Relaxed structures from a DFT study of the etch step (*Ge)2(*GeF)GeF + H2O(g) → (*Ge)2(*GeF)Ge(OH) + HF(g) (H2O replacing F) on Ge(100)-(2×1), with one F on each dimer atom

They can include metastable forms, forms that only their symmetry keeps from distorting, and reference structures, such as a clean host or a free molecule. Many lattices were held, and may come from another functional. Learned potentials proposed many of the starting structures, and made any amorphous part.

A slab (8 F, 56 Ge, 18 H and 1 O atoms), relaxed in r2SCAN+rVV10 with the first 32 atoms held:
83
Lattice="11.3135 0 0 0 11.3135 0 0 0 25" pbc="T T F"
H 3.677 0.849 6.007
H 9.331 0.846 6
H 4.808 1.98 6.007
H 10.467 1.982 6
H 0.846 3.674 6
H 6.505 3.677 6.007
H 1.982 4.811 6
H 7.637 4.808 6.007
H 3.674 6.503 6
H 9.334 6.505 6.007
H 4.811 7.639 6
H 10.465 7.637 6.007
H 0.849 9.334 6.007
H 6.503 9.331 6
H 1.98 10.465 6.007
H 7.639 10.467 6
Ge 2.828 0 6.937
Ge 8.485 0 6.937
Ge 0 2.828 6.937
Ge 5.657 2.828 6.937
Ge 2.828 5.657 6.937
Ge 8.485 5.657 6.937
Ge 0 8.485 6.937
Ge 5.657 8.485 6.937
Ge 1.414 1.414 8.352
Ge 7.071 1.414 8.352
Ge 4.243 4.243 8.352
Ge 9.899 4.243 8.352
Ge 1.414 7.071 8.352
Ge 7.071 7.071 8.352
Ge 4.243 9.899 8.352
Ge 9.899 9.899 8.352
Ge 11.3 0.015 9.766
Ge 2.808 2.85 9.766
Ge 8.509 2.807 9.758
Ge 0.019 5.639 9.76
Ge 5.637 5.678 9.766
Ge 2.846 8.472 9.77
Ge 8.464 8.503 9.767
Ge 5.673 11.29 9.76
Ge 4.236 1.402 11.103
Ge 7.08 4.242 11.098
Ge 9.907 7.075 11.108
Ge 1.415 9.903 11.127
Ge 9.903 1.413 11.244
Ge 1.417 4.257 11.249
Ge 4.241 7.079 11.253
Ge 7.054 9.888 11.251
Ge 2.83 0.007 12.518
Ge 5.668 2.813 12.462
Ge 8.491 5.659 12.485
Ge 0 8.482 12.508
Ge 0.003 2.837 12.693
Ge 2.824 5.678 12.709
Ge 5.642 8.483 12.729
Ge 8.48 11.305 12.684
Ge 1.451 1.378 14.045
Ge 7.021 1.456 14.016
Ge 4.313 4.186 13.975
Ge 9.854 4.301 14.026
Ge 7.123 7.001 14.029
Ge 9.937 9.85 14.027
Ge 1.366 7.141 14.068
Ge 4.172 9.948 14.073
Ge 3.367 2.329 15.237
Ge 6.199 5.093 15.229
Ge 5.134 0.533 15.266
Ge 7.978 3.331 15.255
Ge 10.788 6.182 15.279
Ge 8.997 7.961 15.271
Ge 2.279 9.032 15.327
Ge 0.498 10.804 15.265
F 4.203 7.174 15.661
H 4.668 6.669 16.366
F 5.564 0.167 16.916
F 3.064 2.87 16.876
F 8.357 2.932 16.911
O 5.692 5.686 16.885
F 11.214 5.728 16.909
F 8.545 8.398 16.897
F 0.03 11.27 16.878
F 2.519 8.776 17.032
H 5.39 4.989 17.483

A slab (8 F, 56 Ge, 18 H and 1 O atoms), relaxed in r2SCAN+rVV10 with the first 32 atoms held:
83
Lattice="11.3135 0 0 0 11.3135 0 0 0 25" pbc="T T F"
H 3.677 0.849 6.007
H 9.331 0.846 6
H 4.808 1.98 6.007
H 10.467 1.982 6
H 0.846 3.674 6
H 6.505 3.677 6.007
H 1.982 4.811 6
H 7.637 4.808 6.007
H 3.674 6.503 6
H 9.334 6.505 6.007
H 4.811 7.639 6
H 10.465 7.637 6.007
H 0.849 9.334 6.007
H 6.503 9.331 6
H 1.98 10.465 6.007
H 7.639 10.467 6
Ge 2.828 0 6.937
Ge 8.485 0 6.937
Ge 0 2.828 6.937
Ge 5.657 2.828 6.937
Ge 2.828 5.657 6.937
Ge 8.485 5.657 6.937
Ge 0 8.485 6.937
Ge 5.657 8.485 6.937
Ge 1.414 1.414 8.352
Ge 7.071 1.414 8.352
Ge 4.243 4.243 8.352
Ge 9.899 4.243 8.352
Ge 1.414 7.071 8.352
Ge 7.071 7.071 8.352
Ge 4.243 9.899 8.352
Ge 9.899 9.899 8.352
Ge 11.294 0.018 9.762
Ge 2.811 2.847 9.766
Ge 8.502 2.811 9.765
Ge 0.019 5.64 9.763
Ge 5.64 5.672 9.763
Ge 2.849 8.464 9.763
Ge 8.464 8.507 9.762
Ge 5.673 11.299 9.762
Ge 4.245 1.415 11.116
Ge 7.07 4.244 11.116
Ge 9.897 7.073 11.105
Ge 1.417 9.899 11.105
Ge 9.898 1.416 11.245
Ge 1.416 4.243 11.246
Ge 4.244 7.064 11.245
Ge 7.069 9.904 11.244
Ge 2.826 -0.001 12.492
Ge 5.659 2.829 12.506
Ge 8.487 5.661 12.493
Ge 0.001 8.486 12.486
Ge 8.48 0.007 12.701
Ge 0.001 2.829 12.694
Ge 2.835 5.649 12.707
Ge 5.657 8.484 12.69
Ge 1.475 1.375 14.027
Ge 7.016 1.467 14.048
Ge 9.84 4.285 14.024
Ge 7.131 7.036 14.03
Ge 1.357 7.118 14.024
Ge 4.183 9.935 14.024
Ge 9.957 9.855 14.02
Ge 4.303 4.189 14.053
Ge 5.118 0.512 15.253
Ge 3.352 2.303 15.293
Ge 7.968 3.349 15.29
Ge 6.203 5.141 15.258
Ge 10.787 6.172 15.257
Ge 9.021 7.974 15.26
Ge 2.296 9.001 15.258
Ge 0.526 10.801 15.255
F 5.585 0.06 16.886
F 2.762 2.713 16.881
F 8.563 2.947 16.879
F 5.753 5.564 16.904
F 11.226 5.752 16.889
F 8.581 8.423 16.886
F 2.745 8.564 16.884
F 0.08 11.221 16.886
O 5.676 2.806 17.09
H 5.924 2.06 17.652
H 5.512 3.553 17.68

A slab (7 F, 56 Ge, 17 H and 1 O atoms), relaxed in r2SCAN+rVV10 with the first 32 atoms held:
81
Lattice="11.3135 0 0 0 11.3135 0 0 0 25" pbc="T T F"
H 3.677 0.849 6.007
H 9.331 0.846 6
H 4.808 1.98 6.007
H 10.467 1.982 6
H 0.846 3.674 6
H 6.505 3.677 6.007
H 1.982 4.811 6
H 7.637 4.808 6.007
H 3.674 6.503 6
H 9.334 6.505 6.007
H 4.811 7.639 6
H 10.465 7.637 6.007
H 0.849 9.334 6.007
H 6.503 9.331 6
H 1.98 10.465 6.007
H 7.639 10.467 6
Ge 2.828 0 6.937
Ge 8.485 0 6.937
Ge 0 2.828 6.937
Ge 5.657 2.828 6.937
Ge 2.828 5.657 6.937
Ge 8.485 5.657 6.937
Ge 0 8.485 6.937
Ge 5.657 8.485 6.937
Ge 1.414 1.414 8.352
Ge 7.071 1.414 8.352
Ge 4.243 4.243 8.352
Ge 9.899 4.243 8.352
Ge 1.414 7.071 8.352
Ge 7.071 7.071 8.352
Ge 4.243 9.899 8.352
Ge 9.899 9.899 8.352
Ge 11.296 0.018 9.763
Ge 2.808 2.848 9.765
Ge 8.506 2.809 9.762
Ge 0.014 5.64 9.763
Ge 5.641 5.674 9.762
Ge 2.847 8.469 9.764
Ge 8.466 8.505 9.766
Ge 5.673 11.295 9.764
Ge 4.243 1.416 11.111
Ge 7.078 4.244 11.107
Ge 9.898 7.072 11.115
Ge 1.415 9.901 11.113
Ge 9.901 1.415 11.247
Ge 1.408 4.243 11.246
Ge 4.243 7.071 11.243
Ge 7.069 9.898 11.249
Ge 2.828 0.006 12.5
Ge 5.668 2.828 12.486
Ge 8.484 5.658 12.501
Ge 0.002 8.484 12.496
Ge 8.487 0.002 12.699
Ge 11.307 2.831 12.707
Ge 2.828 5.655 12.691
Ge 5.658 8.481 12.702
Ge 1.459 1.364 14.043
Ge 7.027 1.473 14.034
Ge 4.311 4.199 14.009
Ge 9.838 4.293 14.046
Ge 7.115 7.008 14.04
Ge 1.364 7.118 14.032
Ge 9.949 9.844 14.031
Ge 4.192 9.95 14.032
Ge 3.364 2.319 15.242
Ge 5.137 0.527 15.257
Ge 7.935 3.373 15.279
Ge 6.149 5.165 15.315
Ge 10.789 6.181 15.272
Ge 9 7.963 15.272
Ge 2.307 9.005 15.268
Ge 0.515 10.789 15.276
F 5.558 0.135 16.902
F 3.024 2.809 16.886
F 8.352 2.941 16.918
F 11.229 5.749 16.902
O 5.746 5.769 16.932
F 8.586 8.412 16.902
F 2.756 8.564 16.891
F 0.076 11.229 16.902
H 5.399 5.093 17.529
